Computed values

- Li2ScYS4 (C2/m, monoclinic), same cell size and shape as Li2ScBiS4: MS2 directionally averaged hole effective mass (harmonic mean) 0.993 m0
- InScTe3 (Cc, monoclinic): MACE-MPA-0 (machine-learned potential) (remark: doubtful: it relaxed to a cell whose proportions differ from the given one's by over 8%; without LO-TO splitting) ω_max(Γ) 205 cm⁻¹